Computed values

According to r2SCAN, the polar Pca2₁ phase of Hf0.5Zr0.5O2 with 3.12 cat.% Be and compensating vacancies on 1.56% of O sites (single-domain (001) epitaxial film at 0% in-plane biaxial strain, single Zr16Hf15BeO63 SQS, 1 ∥ long axis, 3 ∥ polarization defined relative to the fluorite phase) (remark: not checked against measurements) has an effective thin-film piezoelectric coefficient d33,f (substrate-clamped, along the surface normal) of -3.24 pm/V.

At the harmonic transition-state theory on optB88-vdW//rev-vdW-DF2 level, CH3OH(a) → CH2OH(a) + H(a) on the Mo(110) surface with a preadsorbed bromine density of 6.2 atoms/nm² (1.12 nm² surface supercell) (remark: the same calculation in rev-vdW-DF2 missed its lab check on clean surfaces' barriers) shows a log10 k_fwd (s⁻¹) at 200 °C of 1.8, a log10 k_fwd (s⁻¹) at 300 °C of 3.6, a log10 k_fwd (s⁻¹) at 400 °C of 4.9 and a log₁₀(k_−1/s⁻¹), reverse step, per site with θ = 1 for each reacting adsorbate, T = 300 °C of 4.1.

According to PBEsol, Ti-alloyed polar Pca2₁ Hf0.5Zr0.5O2 with Ti on 3.12% of cation sites (zero stress, one Zr16Hf15TiO64 SQS supercell, coherent switching, oxygen moving across the cation planes, Pbcm pathway) (remark: the same calculation in r2SCAN+rVV10 missed its lab check; real films switch at far lower fields) has a theoretical intrinsic coercivity from the steepest slope of the polarization-reversal path, forward of 15.3 MV/cm and an intrinsic coercive field from max. dE/dP along the path, backward switching of 15.3 MV/cm.

According to HSE06-D3(BJ)//r2SCAN+rVV10, the etch step *SnF + HCl(g) → *SnF-Cl + H (on 1 F) (HCl splitting its H-Cl bond) on surface-fluorinated rutile SnO2(110) with F coverages of 4.7 nm⁻² (terminal) and 4.7 nm⁻² (bridging) (surface unit cell of 1.29 nm²) (remark: not checked against measurements; other bonds change too; sensitive to the slab's thickness; the product isn't quite the equation's) has a reaction energy ΔEr from the isolated reactants to the product of 0.31 eV.

According to rev-vdW-DF2//r2SCAN+rVV10, the ligand transfer F* + BCl3 → Cl* + BFCl2, which hands Cl to a top Al atom (originally bonded to 3 O and 3 F; already with 2 Cl in place of as many F) on fluorinated α-Al2O3(0001), with 15.3 F per nm² (1.37 nm² cell) (remark: not checked against measurements; a surface atom is also pulled from its site) has an energy of the adsorbed products relative to the separated reactants, before desorption of 0.82 eV.

At the rev-vdW-DF2//r2SCAN+rVV10 level, the etch step *Mg + *OH + HF(g) → *Mg-F + H2O(g) (HF turning OH into H2O; once the site has reacted with 1 HF) on uncovered MgO (100) crystal face (1.41 nm² supercell) (remark: not checked against measurements) shows an initial-state adsorption energy Ead (negative for binding) of -1.17 eV and a reaction energy from separated reactants to separated products of -0.34 eV.

According to r2SCAN, Re on Zr's site in monoclinic ZrO2 [P21/c] (net spin 3 μB at charge 0 and 2 μB at charge -1) (remark: such values missed their lab check) has a lattice relaxation energy in charge state 0, starting from the relaxed structure of charge state -1 of 0.68 eV, a Huang–Rhys S of the final charge state 0 after a vertical transition at the geometry of charge state -1 of 12, an effective mode energy in charge state 0, one-dimensional 0/-1 configuration coordinate of 46 meV and an effective mode energy in charge state -1, one-dimensional 0/-1 configuration coordinate of 41 meV.

According to HSE06 on r2SCAN geometries, an O atom (bonded to 2 Ga and 1 Zn at 1.84 to 2.03 Å) (the higher in coupling of 2 such) in amorphous gallium-zinc oxide (5:1 Ga:Zn) (non-defective cell, melt-quench realization 2) (remark: such values missed their lab check; a learned potential made the glass; the sign means little, as η is near 1) has a ¹⁷O quadrupolar coupling constant C_Q of 2.35 MHz.

According to binary-encounter-Bethe (BEB) theory on Hartree-Fock orbitals with an ωB97M-V threshold, gaseous BF2Br (name: bromodifluoroborane) (remark: not checked against measurements) has a Maxwellian electron-impact ionization rate coefficient at Te = 2 eV of 8.5e-17 m³/s, a Maxwellian electron-impact ionization rate coefficient at Te = 3 eV of 8.7e-16 m³/s, a Maxwellian electron-impact ionization rate coefficient at Te = 5 eV of 6.6e-15 m³/s and a Maxwellian electron-impact ionization rate coefficient at Te = 10 eV of 3.9e-14 m³/s.

According to HISS, Ge on N's site in wurtzite AlN [P63mc] (net spin 3 μB at charge +2 and 2 μB at charge +1) (remark: such values missed their lab check) has a PL band width W(0 K) for electron capture by the +2 state of 0.52 eV and an emission FWHM at 0 K for hole capture in charge state +1 of 0.50 eV.

According to PBEsol on HSE06 geometries, a F interstitial defect next to C replacing O (F_i–C_O) in α-quartz SiO2 [P3221, trigonal] (charge 0, spin 1/2, about C1 symmetry, nucleus: C with 1 F at 1.36 Å and 2 Si at 1.82 Å, part of the defect and with the most spin) has a ¹³C isotropic hyperfine parameter a_iso of 49.5 MHz, a b(¹³C) (where A∥ = a + 2b) of 68.8 MHz and a spin-up minus spin-down electron count in the atom's Voronoi cell of 0.722 electrons.

According to PW6B95-D3(BJ)//ωB97X-D3(BJ), the gas-phase reaction Ru(C2H5)Cp(CO) + HOSiH2OSiH2OH → RuH(OSiH2OSiH2OH)(C2H5)Cp(CO) (second reactant: a molecular model of a pair of neighbouring silanols; surface modeled: silica) (remark: not checked against measurements; a proton relay through the neighboring OH wasn't searched, and can be far lower) has an activation enthalpy ΔH‡ at 298 K for the singlet pathway from isolated reactants of 72.0 kJ/mol.

According to PBE0-D3(BJ)/SMD//B3LYP-D4, Si–Si scission by aqueous HF/H3O⁺ in Si(SiH3)2(OH)-SiH3 (Si cluster model) (alternative to the most favorable pathway found, direct with no intermediate adduct, 3 additional explicit H₂O, 1 M preformed etchant complex) (remark: this method missed its lab check; a structure keeps a stray imaginary mode) has a Gibbs free energy barrier at 25 °C (largest rise from the reactants or any preceding minimum) of 132.2 kJ/mol.

At the RPBE//rev-vdW-DF2 level, the reaction RuO(Me-amd)* → RuO* + Me-amd* on Ru(0001) (Me-amd: N,N'-dimethylacetamidinate) shows an Ea from the adsorbed reactant of 0.07 eV.

According to r2SCAN-D4/SMD//B3LYP-D4, the aqueous cleavage of the Si-O bond of Si((CH2)3NH2)(OH)2-OSiH3 (a cluster model of a low-k film or a silane's monolayer) by OH⁻ (3 further explicit waters, etchant at 1 mol/L, associative path) (remark: this method missed its lab check; the change with temperature is unreliable) has a log10 of the pseudo-first-order Eyring rate constant per bond in s⁻¹ at 80 °C and 1 mol/L etchant of 2.9.

At the ωB97X-D3(BJ) level, gaseous SnH3Ph⁺ (doublet, cation of: trihydrido(phenyl)tin) shows a Hirshfeld charge on Sn of 0.51 e, a Hirshfeld atomic charge of each terminal H bound to the Sn centre of -0.05 e, a Hirshfeld charge on the phenyl ligand of 0.63 e, a Sn Hirshfeld spin population of 0.04, a Hirshfeld spin population of each monatomic H ligand on the central Sn of 0 and a Hirshfeld spin population on the phenyl ligand of 0.94.

At the ωB97M-V//ωB97X-D3(BJ) level, the gas-phase dissociation SiCl4(NHMe2)⁺ (in loosely held pieces) → SiCl4 + HNMe2⁺ (remark: not checked against measurements) shows a D(0 K) of 0.35 eV.

According to ωB97X-D3(BJ), gaseous [(MgBr2)2]⁻ (doublet, rearranged, anion of: magnesium dibromide dimer) has a zero-point vibrational energy (ZPVE) of 0.136 eV, a lowest vibrational frequency in the harmonic approximation of 51 cm^-1 and a highest harmonic frequency ω_max of 427 cm^-1.

At the HSE06+rVV10 on r2SCAN+rVV10 geometries level, single V atom on freestanding 1H-WS2 monolayer with an S divacancy formed by removing the top and bottom S atoms of one column (remark: the same calculation in r2SCAN+rVV10 missed its lab check) shows an E_ads at the most favorable site, referenced to the isolated atom, positive for binding of 3.30 eV, a saddle-point energy for permeation relative to the free atom of 0.33 eV, a lowest-energy-site energy with respect to an adatom on the pristine monolayer of -1.77 eV and an energy difference between the penetration transition state and an adatom on the pristine sheet, positive if the transition state is higher of 1.85 eV.

According to ωB97M-V/SMD//B3LYP-D4 with no outer waters, the aqueous [Co(CH2N5)(H2O)5]²⁺ ion (octahedral, quintet, ligand bound by 1 ring N; ligand, in any protonation state: 5-aminotetrazolate) (remark: a ligand is largely a radical, so the oxidation state is only formal) has a Co–N(ring) WBI of 0.19, a smallest Wiberg bond order among the Co–OH2 bonds of 0.14 and a highest Wiberg bond index (WBI) between Co and a coordinated water molecule of 0.17.

At the a collision-limit estimate on PBE0-D3(BJ) level, the gas-phase reaction InH2I → InHI + H (remark: not checked against measurements) shows a log10(k∞,max/s⁻¹) at 200 °C of -13.1, a log10(k∞,max/s⁻¹) at 300 °C of -7.9 and a log10(k∞,max/s⁻¹) at 400 °C of -4.2.

At the ωB97X-D3(BJ) level, gaseous Ru(allyl)2⁺ (doublet, cation of: bis(allyl)ruthenium) shows a center-to-ligand d_min(Ru–C) of 2.066 angstrom, a longest Ru–C distance from the central atom to a ligand of 2.197 angstrom and an allyl-Ru-allyl angle of 137 degrees.

At the PBEsol ΔSCF on r2SCAN+rVV10 geometries level, a Mo atom (in Cl3MoO; bonded to O and 3 Cl, and to 2 Ir of the surface) of reacted MoOCl4 (split into Cl3MoO (on Ir) and Cl (on Ir)) on bare Ir(111) (coverage 0.98 per nm²) (remark: its lab check passed, but had no case like this; its calibration, in a metal, may not carry over; other products may be lower; less sure for a transition metal in a compound) shows a Mo 3d5/2 binding energy (referenced to the Fermi level, calibrated to one measured line) of 229.18 eV.

At the ωB97M-V//ωB97X-D3(BJ) level, the electron-induced dipolar dissociation of gaseous FeCl(CO) into Cl⁻ and Fe(CO)⁺ (remark: not checked against measurements; unsure, as CCSD(T) disagrees) shows a reaction threshold energy from thermochemistry at 0 K of 7.70 eV.